First-principles data

GAM predicts that a (001) slab of LiKO (Cmce) (thickness t = 12.8 Å) (remark: doubtful: it includes the strain energy of another functional's geometry) has a surface energy of 0.76 J/m².